DFT results

MACE-MPA-0 (machine-learned potential) run on CaLa₂SiO₆ (space group R-3, no. 148) (remark: without LO-TO splitting) finished: highest-frequency Γ mode without LO–TO splitting = 677 cm-1
rVV10 run on Pb2Sc2S3Po2 (space group P-3m1) (remark: without LO-TO splitting) finished: highest-frequency Γ mode without LO–TO splitting = 285 cm-1